Computed values

Within HISS+SOC, tetragonal PtRhB2 in #119 (at p = 4.5 GPa) is found to have a volume of 13 Å³/atom.

trigonal B2Al4Sb5As in #156 was studied in HSE06 hybrid DFT, where its volume equals 24 Å³/atom.